Ba4Sn3SbO12 (Im-3m)
functional: DFT-PBEsol
magnetization M: 0.00 μ_B/atom

HfTi2B2C2 (R-3m, No. 166)
functional: DFT (r2SCAN)
density: 7.48 g/cm^3
energy relative to the most stable decomposition products: 58 meV per atom
cohesive energy (E_coh): 7.20 eV/atom
density of states at the Fermi level: 0.14 per eV per atom